First-principles data

In3Ga4AlAs8 (Cm, #8), neutral vacant In site (VIn) (site 1 of 3), 32 atoms per supercell, pure elements as reference by r²SCAN+SOC (remark: doubtful: it includes the strain energy of another functional's geometry) -> formation enthalpy 3.65 eV
Fe6GaGe (P-6m2, #187), neutral vacant Fe site (VFe) (site 2 of 2), 24 atoms per supercell, pure elements as reference by MACE-MPA-0 (machine-learned potential) -> formation enthalpy 0.97 eV
Cu6ZnGa (P-6m2), neutral H interstitial, 24-atom cell, from the pure elements by MACE-MPA-0 (machine-learned potential) -> formation enthalpy 0.69 eV
Ba4SbS2 (P21/m), neutral Ba interstitial, 28-atom cell, from the pure elements by hybrid DFT (HSE06) (remark: doubtful: it includes the strain energy of another functional's geometry) -> formation enthalpy 2.15 eV
Sc2HfB6 (P6/mmm, #191), neutral B interstitial (B_i), 27 atoms per supercell, pure elements as reference by PET-MAD-S 1.6 (machine-learned potential) -> formation enthalpy 4.09 eV
Cd3Hg3Se2Te4 (P1, #1), neutral vacant Cd site (VCd) (site 2 of 3), 24 atoms per supercell, pure elements as reference by MACE-MPA-0 (machine-learned potential) -> formation enthalpy 1.53 eV
V5RuGa2 (P-4m2), neutral O interstitial, 32-atom cell, from the pure elements by r²SCAN+D3(BJ)-ATM -> formation enthalpy -2.46 eV
Ga2Al4N3P3 (Cm, #8), neutral vacant N site (VN) (site 2 of 3), 24 atoms per supercell, pure elements as reference by r²SCAN+D3(BJ) -> formation enthalpy 3.93 eV
Sc4GaAl3N8 (Cm, #8), neutral interstitial H atom (H_i), 32 atoms per supercell, pure elements as reference by DFT (LDA) (remark: doubtful: it includes the strain energy of another functional's geometry) -> formation enthalpy 1.29 eV
Y6NiIn2 (P-62m, #189), neutral Y interstitial (Y_i), 27 atoms per supercell, pure elements as reference by DFT (LDA) (remark: doubtful: it includes the strain energy of another functional's geometry) -> formation enthalpy 0.96 eV
Sc7Ge2Te2 (Imm2, #44), neutral Te-on-Ge antisite (TeGe), 33 atoms per supercell, pure elements as reference by DFT (r2SCAN) -> formation enthalpy -0.04 eV
LiAgAl2Se4 (I-4), neutral Se vacancy, 32-atom cell, from the pure elements by DFT (r2SCAN) -> formation enthalpy 3.55 eV
Ba8RhPtAg2 (P2/m, #10), neutral Rh interstitial (Rh_i), 24 atoms per supercell, pure elements as reference by DFT-PBEsol -> formation enthalpy 0.40 eV
CrCuAl (P4/nmm), neutral Al-on-Cu antisite, 24-atom cell, from the pure elements by hybrid DFT (HSE06) (remark: doubtful: it includes the strain energy of another functional's geometry) -> formation enthalpy 0.44 eV
Mn (Cmcm, #63), neutral Mn vacancy (VMn) (11-fold site), 24 atoms per supercell, pure elements as reference by DFT (r2SCAN) (remark: doubtful) -> formation enthalpy -2.63 eV
Ti3PtC2 (P63/mmc), neutral C vacancy, 48-atom cell, from the pure elements by DFT-PBEsol -> formation enthalpy 2.03 eV
Ca2ZnGa4Al3 (P-4m2, #115), neutral vacant Ca site (VCa), 30 atoms per supercell, pure elements as reference by DFT (r2SCAN) -> formation enthalpy 2.62 eV
Y3Zr3TaN8 (R-3m), neutral Ta-on-Zr antisite, 30-atom cell, from the pure elements by PET-OMAD-S (machine-learned potential) -> formation enthalpy 1.31 eV
Ti3CrC4 (R-3m), neutral C vacancy (next to 3 Cr and 3 Ti), 32-atom cell, from the pure elements by r²SCAN+rVV10 (remark: doubtful: it includes the strain energy of another functional's geometry) -> formation enthalpy 0.36 eV
Cd4S3Se (Pm, #6), neutral vacant Cd site (VCd) (site 4 of 4), 32 atoms per supercell, pure elements as reference by DFT-PBEsol -> formation enthalpy 3.84 eV
Ba2ScSnO6 (Fm-3m, #225), neutral interstitial H atom (H_i), 30 atoms per supercell, pure elements as reference by r²SCAN+SOC (remark: doubtful: it includes the strain energy of another functional's geometry) -> formation enthalpy -1.85 eV
InGaP2 (R3m, #160), neutral In-on-Ga antisite (InGa) (site 2 of 4), 48 atoms per supercell, pure elements as reference by hybrid DFT (HSE06) (remark: doubtful: it includes the strain energy of another functional's geometry) -> formation enthalpy 0.25 eV
CaLaNi4In2 (Pmm2, #25), neutral Ni-on-Ca antisite (NiCa), 32 atoms per supercell, pure elements as reference by DFT-PBEsol -> formation enthalpy 2.22 eV
Au6In2Sn (C2/m, #12), neutral In-on-Au antisite (InAu) (next to 5 Au, 4 In and 1 Sn), 27 atoms per supercell, pure elements as reference by DFT (r2SCAN) (remark: doubtful: it includes the strain energy of another functional's geometry) -> formation enthalpy 0.19 eV
MgNi (P63/mmc), neutral Mg-on-Ni antisite, 36-atom cell, Ni-rich by r²SCAN+rVV10 -> formation enthalpy 0.85 eV
ThFe2Si2 (I4/mmm), neutral Fe-on-Th antisite, 25-atom cell, from the pure elements by SevenNet-l3i5 (machine-learned potential) -> formation enthalpy 4.07 eV
SrRhCoSi2 (I-4m2, #119), neutral vacant Co site (VCo), 25 atoms per supercell, pure elements as reference by DFT (r2SCAN) -> formation enthalpy 1.62 eV
K3LiIrO4 (C2/c), neutral K vacancy (9-fold site), 36-atom cell, from the pure elements by DFT (r2SCAN) -> formation enthalpy 2.47 eV
Zr3Ta2AlC2 (P3m1, #156), neutral vacant Zr site (VZr) (site 2 of 3), 32 atoms per supercell, pure elements as reference by TM (remark: doubtful: it includes the strain energy of another functional's geometry) -> formation enthalpy 5.87 eV
Lu5Ga3O (Fmmm, #69), neutral vacant Ga site (VGa) (9-fold site), 36 atoms per supercell, pure elements as reference by SevenNet-0 (machine-learned potential) -> formation enthalpy 1.60 eV
Cs2IrF6 (Fm-3m), neutral Ir vacancy, 36-atom cell, from the pure elements by SevenNet-l3i5 (machine-learned potential) -> formation enthalpy 6.62 eV
La3MoO6 (R-3, #148), neutral interstitial Cu atom (Cu_i), 40 atoms per supercell, pure elements as reference by DFT-PBEsol (remark: not the ground state; doubtful: two programs disagree under PBEsol) -> formation enthalpy 2.37 eV